According to WC, LiThNS (space group No. 166) has an effective mass of electrons of 0.63 m_e. At the DFT-HSE06 level, CaMgS2 (space group No. 63) shows an effective mass of electrons of 0.53 m_e. According to HSE06+D3(BJ), Ga2TeSH2 (space group No. 1) has an effective mass of electrons of 0.33 m_e. According to WC, LiInS2 (space group No. 164) has an effective mass of electrons of 0.39 m_e.